Simulation summary

formula & space group & system & theory & result \\
\hline
Cs₂ThBr₅I & I4mm, #107 & uniaxial [100] strain of +1.6% & PBE0 & calculated lowest direct band-gap energy E_dir 5.577 eV; energy relative to the unstrained structure 0.315 meV per atom; uniaxial stress (tension positive) 0.139 GPa \\
Rb₂K₂HgP₂ & R3̄m, #166 & - & hybrid DFT (HSE06) & calculated lowest direct band-gap energy E_dir 1.591 eV \\